Computed values

amorphous InGaZnO_x (In/Ga/Zn molar ratio 3/1/1), O atom (bonded to 3 In; 3.92 Å from the defect) at an O vacancy holding one H (charge +1; as H on metal; the missing O was bonded to 2 In and 1 Ga; nearest metals Ga at 1.6 Å, In at 2.2 Å, In at 2.6 Å, In at 3.2 Å and In at 3.6 Å) | DFT-r2SCAN (remark: such values missed their lab check; a learned potential made the glass) | ¹⁷O QCC (C_Q): -2.15 MHz | η$_Q$: 0.55
H$_2$ adsorption complex on Si$_{0.5}$Ge$_{0.5}$(100)-(2x1) at an chlorine coverage of one atom per dimer atom, molecular adsorbate, areal density 0.82 nm⁻² | RPBE-D3//r2SCAN+rVV10 (remark: not checked against measurements; one random arrangement of the alloy) | energy of adsorption, negative when adsorption is favorable: -0.06 eV
SiO$_2$ (amorphous, low density), one Kr atom | r2SCAN+rVV10 (remark: not checked against measurements; the glass is a bond-switching model) | solution energy at the most stable site (relative to the free gas, negative if bound, median of 5 cells): -0.28 eV | zero-point-corrected solution energy at the lowest-energy site (gas-phase reference, negative when bound, median over 5 cells): -0.27 eV
4-formula-unit SrTiO$_3$ perovskite supercell with 1 La substituted for Sr and 1 Al for Ti, (001) epilayer, 0% biaxial strain, most stable atomic arrangement identified, sp. gr. P1 | r2SCAN+rVV10 (remark: not checked against measurements; for one orientation of the dopants) | ECN of La: 11.0 | maximum displacement of lanthanum atoms from their ideal sites: 0.09 Å | avg. bond distance for Ti: 1.950 Å | shortest Ti–ligand distance: 1.924 Å | ECN of Ti: 6 | maximum displacement of titanium atoms from their ideal sites: 0.03 Å
amorphous HfO2, reaction Hf-O + H2 → Hf-H + H-O of one molecule with one Hf-O bond, at one 2.35 Å bond picked for a low transition state, with the attacked Hf bonded to 6 O, and the leaving O to 3 Hf at angles of 101° and 139° to the bond | r2SCAN+rVV10 (remark: a learned potential made the glass; other bonds change too) | zero-point energy correction to the reaction energy (relative to the free gas and the empty glass): 0.26 eV
gas-phase protolysis Ir(EtCp)(chd) + HI → Ir(chd)I + EtCpH, EtCpH: 1-ethylcyclopentadiene, chd: 1,3-cyclohexadiene | ωB97M-V//ωB97X-D3(BJ) (remark: this method missed its lab check on transition metals' reaction enthalpies) | ΔH of reaction at 298 K: 90.2 kJ mol⁻¹ | reaction Gibbs free energy (T = 100 °C, p = 1 bar): 70.3 kJ mol⁻¹ | reaction Gibbs free energy (T = 200 °C, p = 1 bar): 65.3 kJ mol⁻¹ | reaction Gibbs free energy (T = 300 °C, p = 1 bar): 60.6 kJ mol⁻¹ | reaction Gibbs free energy (T = 400 °C, p = 1 bar): 56.0 kJ mol⁻¹
α-gallium nitride, missing Ga atom paired with a B-for-Ga substitution, charge -3, C1 symmetry, local vibrational mode: the 5th highest of 6 found about its light atoms, in a phonon gap | DFT-r2SCAN (remark: its lab check passed, but had no case like this; the defect has a further local mode, which wasn't calculated; further local modes may be missing) | vibrational frequency in the harmonic approximation: 472 cm^-1 | harmonic local-mode frequency with boron-10 substituted for the defect's boron-11 atom: 480 cm^-1
HfO$_2$:Gd,Ti (Pbcn, cation fractions 12.5% Gd and 6.25% Ti, compensating V_O on 3.12% of O sites), fully relaxed Hf$_{26}$Gd$_4$Ti$_2$O$_{62}$ supercell, one special quasi-random structure | DFT-r2SCAN (remark: not checked against measurements) | shortest lattice parameter of the pseudocubic cell: 5.019 Å | intermediate pseudocubic lattice parameter: 5.238 Å | max(a$_{pc}$, b$_{pc}$, c$_{pc}$): 5.703 Å
an isolated pair of neutral Sc and Sr atoms, lowest electronic state found, spin-unrestricted | scalar-relativistic CCSD(T) (remark: less sure, as one determinant describes the pair poorly; unlike r2SCAN's) | net number of unpaired electrons at 2.8 Å: 3
methanol on clean Ti(0001), molecular adsorbate, areal density 0.84 nm⁻² | vdW-DF2 (remark: the same calculation in r2SCAN+rVV10 missed its lab check; at best metastable, as a reacted form is lower in r2SCAN+rVV10) | energy of adsorption, negative when adsorption is favorable: -0.84 eV
scission of surface-bound Al(CH$_3$)$_3$Br into surface-bound Al(CH$_3$)$_2$Br and CH$_3$ on Mo(321) | harmonic transition-state theory on RPBE//rev-vdW-DF2 (remark: the saddle is mainly another motion than the bond's breaking) | log10 of the forward rate constant in s⁻¹ at 200 °C: 10.3 | log10 of the forward rate constant in s⁻¹ at 300 °C: 10.7 | log10 of the forward rate constant in s⁻¹ at 400 °C: 10.9 | log10(k$_{rev}$/s⁻¹) at 300 °C, per site at unit coverages: 0.5
polar orthorhombic (Pca21) Hf0.5Zr0.5O2 with Ca on 3.12% of the cation sites and compensating vacancies on 1.56% of the O sites, (111) film at 0% biaxial strain, one quasi-random Zr16Hf15CaO63 cell, uniform polarization reversal with oxygen crossing the cation planes, through Pbcm | DFT-r2SCAN (remark: the same calculation in r2SCAN+rVV10 missed its lab check; real films switch at far lower fields) | E$_c$,int from the path's maximum slope, forward direction: 18.4 MV/cm | intrinsic coercive field from the maximum slope of the switching path, backward: 17.5 MV/cm